Simulation summary

Task: estimate the HISS result for interstitial O near the interface of amorphous Al2O3 on amorphous In3GaZn2O8 (6.2 Å into the amorphous In3GaZn2O8 from interface 2, bonded to 1 In + 2 O at charge +2, bonded to 2 In + 1 Zn at charge -2) (remark: one site in one model; a metastable level in HSE06; the glass itself may hold the carrier; the defect moves or rebonds away from this site; its depth differs with its charge; the same calculation in HSE06 missed its lab check).
Answer: transition level above valence band of amorphous In3GaZn2O8 (0/-1) 2.54 eV

Q: What does TASK give for C_O near the a-HfO2/a-In3GaZn2O8 interface (in the amorphous In3GaZn2O8, 0.5 Å away from interface 1) (remark: one site in one model; the glass itself may hold the carrier; includes a wider rearrangement of the stack; the same calculation in HSE06 missed its lab check)?
A: The transition level above valence band of amorphous In3GaZn2O8 (+2/-2) is 2.04 eV.